Task: estimate the r²SCAN+D3(BJ) result for monoclinic Hg2 S1 Se1 (space group P21/m, No. 11) (remark: doubtful: the cell and its end members may not have kept one structure).
Answer: enthalpy of mixing ΔH_mix from the Pnma end members HgS and HgSe 3.662 meV per atom

Q: What does PET-OMat-S+D3(BJ) (machine-learned potential) give for monoclinic Hg4 S3 Se1 (space group Pm, No. 6) (remark: doubtful: the cell and its end members may not have kept one structure)?
A: The enthalpy of mixing ΔH_mix from the Pnma end members HgS and HgSe is 4.159 meV per atom.